r2SCAN+rVV10 predicts that one H2S molecule on free-standing graphene with a six-atom hole (one ring) whose 6 rim atoms each carry one H has a change in zero-point energy on going from the free gas to the transition state for passing through of 0.112 eV.

r2SCAN+rVV10 gives a free-standing h-BN monolayer with one H2S molecule on it and a four-atom pore (one N and its three neighbours removed) whose 6 edge atoms are replaced by O a change in zero-point energy on going from the free gas to the transition state for passing through of 0.127 eV.

r2SCAN+rVV10 predicts that one Ar atom on free-standing graphene with a ten-atom hole (two fused rings) whose 8 rim atoms each carry one H has a change in zero-point energy on going from the free gas to the transition state for passing through of 0.016 eV.